With PBE, we obtain for In2 Pt3(0001) in #194 (20.6 Å film) (remark: doubtful) a density of states within about 0.2 eV of the Fermi level of 0.320 states/eV per atom. Calculations on BaTl2 in P63/mmc with PW91 (remark: doubtful) yield a density of states within about 0.2 eV of the Fermi level of 0.183 states/eV per atom. Calculations on an ultrathin sheet of Nb1 S2 Se2 W1 in #8 (3 layers) with PBE+D3(BJ) yield a density of states within about 0.2 eV of the Fermi level of 0.537 states/eV per atom. Calculations on a thin film exposing the (001) face of indium monotelluride (about 9 Å thick, with Cd for the outermost In) with PBE yield a density of states within about 0.2 eV of the Fermi level of 0.396 states/eV per atom. Calculations on Au4 Cu1(101̄1) in #166 (7.6 Å film) with PBEsol yield a density of states within about 0.2 eV of the Fermi level of 0.306 states/eV per atom. With PBE, we obtain for a (010) film of PdNiSi2 (about 11 Å thick (on the ordered crystal's own axes), with Ge for the outermost Si) a density of states within about 0.2 eV of the Fermi level of 0.470 states/eV per atom. With PBE, we obtain for Mo1 Ni1 Pt1(100) in #44 (6.7 Å film) a density of states within about 0.2 eV of the Fermi level of 1.103 states/eV per atom. With r2SCAN, we obtain for C1 Mo2 N1 Ta2 in #119 a density of states within about 0.2 eV of the Fermi level of 0.437 states/eV per atom. Calculations on a thin film exposing the (110) face of rhodium aluminide (about 8 Å thick, with Zr for the outermost Al) with PW91 yield a density of states within about 0.2 eV of the Fermi level of 0.606 states/eV per atom. Calculations on In2 Pt1 Sr1 in #63 with PBEsol yield a density of states within about 0.2 eV of the Fermi level of 0.432 states/eV per atom. Calculations on Re1 Si4 Ta1(110) in #12 (9.0 Å film) with vdW-DF2 yield a density of states within about 0.2 eV of the Fermi level of 0.420 states/eV per atom. Calculations on the (110) surface of VFe in Pm-3m (16.1 Å film) with PBEsol yield a density of states within about 0.2 eV of the Fermi level of 1.189 states/eV per atom, a spin polarisation near the Fermi level of 49.54 % and a largest spin moment on one atom of 0.947 μB.